{"compound": "indium zinc oxide (amorphous, 5 In per 1 Zn)", "system": "O atom (neighbours In at 2.18 Å (which has 6 O), In at 2.18 Å (6 O), In at 2.39 Å (6 O), In at 2.50 Å (6 O)), defect-free, quenched sample 2, 1 eV broadening, energy scale calibrated to ZnO's measured peak", "method": "r2SCAN with a full core hole", "remark": "such values missed their lab check; a learned potential made the glass", "O K-edge absorption onset at a cross section of 0.25 Mb [eV]": 531.20, "normalized first moment of the O K-edge XAS spectrum over 528–548 eV [eV]": 537.55, "oxygen K-edge absorption peak energy (1st of 3 peaks) [eV]": 533.2, "position of the 2nd of 3 oxygen K-edge absorption peaks [eV]": 536.3, "E_peak (O K-edge absorption, peak 3 of 3) [eV]": 539.2}